Computed values

[r²SCAN] B6Ta2Ti3 (space group Cmmm): atomic volume = 10.2 Å^3/atom
[r²SCAN] Ag5InSr (space group I-4m2): mean atoms-in-molecules (AIM) basin volume for Sr = 18.8 Å3, mean atoms-in-molecules (AIM) basin volume for Ag = 21.5 Å3, mean atoms-in-molecules (AIM) basin volume for In = 20.4 Å3